DFT results

Crystal & Symmetry & System & Theory & Remark & Surface energy [J/m²] \\
\hline
HgCd$_{2}$ & P-3m1, No. 164 & (10-10) surface plane & r²SCAN+rVV10 & - & 0.66 \\
MoBe$_{2}$ & P6$_{3}$/mmc, No. 194 & (10-10) surface plane & r2SCAN & - & 3.25 \\
ScMg$_{2}$ & P-3m1, No. 164 & (0001) surface plane & r2SCAN & - & 0.76 \\
InSiO$_{2}$(AsO$_{4}$) & C2, No. 5 & (11-1) surface plane & r2SCAN & may be polar & 1.09 \\
K6CdAs2Se & R-3m & (01-15) surface & r²SCAN+rVV10 & - & 0.30 \\
KPaHf$_{2}$N$_{4}$ & R3m, No. 160 & (0001) surface plane & r2SCAN & - & 0.60 \\
LaRuOsSi$_{2}$ & I-4m2, No. 119 & (001) surface plane & r2SCAN & - & 1.38 \\
B$_{10}$O$_{9}$N$_{4}$ & P-6, No. 174 & (0001) surface plane, different surface termination & r2SCAN & - & 0.05 \\
Zr$_{4}$Ru$_{7}$As$_{6}$ & Im-3m, No. 229 & (111) surface plane & r2SCAN & - & 1.62 \\
SrPtO$_{3}$ & Pnma, No. 62 & (010) surface plane & r2SCAN & may be polar & 1.40 \\
CaCdBe(SO$_{4}$)F$_{4}$ & Pmma, No. 51 & (001) surface plane & r2SCAN & - & 0.52 \\
AgVWO$_{6}$ & P-1, No. 2 & (11-1) surface plane & r2SCAN & - & 0.52 \\
Hf$_{3}$GeO$_{8}$ & I-42m, No. 121 & (111) surface plane & r2SCAN & - & 1.58 \\
C1b MnNiSb & - & (331) surface plane & r2SCAN & - & 1.36 \\
strontium pyrotantalate & Fd-3m, No. 227 & (211) surface plane & r2SCAN & - & 1.18 \\
LTT La$_{2}$NiO$_{4}$ & - & (111) surface plane & r2SCAN & - & 1.06 \\
TlHfO(AsO$_{4}$) & P4$_{1}$, No. 76 & (110) surface plane & r2SCAN & - & 0.79 \\
Lu$_{6}$MgPt$_{7}$ & R-3, No. 148 & (3-1-21) surface plane & r2SCAN & - & 1.38 \\
TlAgZn$_{14}$S$_{16}$ & Cm, No. 8 & (100) surface plane & r2SCAN & may be polar & 0.54 \\
Ti$_{4}$SiN$_{3}$ & P6$_{3}$/mmc, No. 194 & (10-11) surface plane & r2SCAN & - & 1.93 \\
Y$_{3}$Ni$_{2}$RhAs$_{3}$ & Cmcm, No. 63 & (203) surface plane, spin-restricted & r2SCAN & - & 1.35 \\
GaRhO3 & P63/mmc & (10-16) surface & r2SCAN & may be polar & 1.92 \\
Hf$_{2}$OsTl & P4/mmm, No. 123 & (110) surface plane & r2SCAN & - & 1.38 \\
ZnPdO$_{2}$ & P4$_{2}$/mmc, No. 131 & (102) surface plane & r2SCAN & - & 1.25 \\